DFT results

- Rh6ZnAgGa4 [I4/mmm, #139]: optB88-vdW density of states within about 0.4 eV of the Fermi level 0.348 states/eV per atom
- Ti4CuZn [P4/mmm, #123]: HSE03 density of states within about 0.4 eV of the Fermi level 0.599 states/eV per atom
- Ti2MoWGe4Si4 [C222]: optPBE-vdW density of states within about 0.4 eV of the Fermi level 0.397 states/eV per atom
- ordered In0.5Ga0.5Al2N2P [Cm, #8]: MS1 density of states within about 0.4 eV of the Fermi level 0.057 states/eV per atom
- TiNb2Au9 [P-3m1, #164]: r²SCAN (remark: doubtful: two programs disagree under PBEsol) density of states within about 0.4 eV of the Fermi level 0.852 states/eV per atom, largest spin moment on one atom 1.819 μB
- α-ZrCr2: LDA density of states within about 0.4 eV of the Fermi level 0.846 states/eV per atom
- magnetite (Fe3O4) [Fd-3m], +3% uniaxial strain along [001], other dimensions held: PBEsol density of states within about 0.4 eV of the Fermi level 0.893 states/eV per atom, spin polarisation near the Fermi level -94.18 %, largest spin moment on one atom 3.203 μB [lab value: unstrained Fe3O4 (Fd-3m): ordered moment = 3.7 μB (powder, for Fe, 298 K, B (octahedral) site, room temperature uncertain)]
- YGe2 [P2_1/m, #11]: rev-vdW-DF2 (remark: doubtful) density of states within about 0.4 eV of the Fermi level 0.439 states/eV per atom
- ordered Hf0.5Ti0.5NiW [Imm2, #44]: MS1 density of states within about 0.4 eV of the Fermi level 1.127 states/eV per atom
- AuZn [Pmma, #51], keeping the AuAg lattice: HSE06 density of states within about 0.4 eV of the Fermi level 0.265 states/eV per atom, highest zone-centre vibration of the computed cell 125.6 cm⁻¹
- HfSSe [P3m1], on the lattice of MoSSe: optB86b-vdW density of states within about 0.4 eV of the Fermi level 0.497 states/eV per atom
- WRh3 [P6_3/mmc, #194]: LDA density of states within about 0.4 eV of the Fermi level 0.690 states/eV per atom